First-principles data

Measurements on MgMoO4 (C2/m) find a formation enthalpy of -329.9 kcal/mol, or -2.384 eV/atom (298 K).
Task: estimate the DFT (r2SCAN) result for wolframite-type magnesium molybdate.
Answer: formation energy from the elements -2.48 eV per atom

Q: What does rVV10 give for HoIr2 (Fd-3m)?
A: The formation energy from the elements is -0.82 eV per atom.

In the lab, LaAlO3 (R-3c) shows a formation enthalpy of -3588 kJ/mol for La2Al2O6, or -3.7185 eV/atom (298 K).
Q: What does optB88-vdW give for rhombohedral lanthanum aluminate?
A: The formation energy from the elements is -3.64 eV per atom.

Q: What does r2SCAN+rVV10 give for Mg2GeSe4 (Pnma)?
A: The formation energy from the elements is -0.99 eV per atom.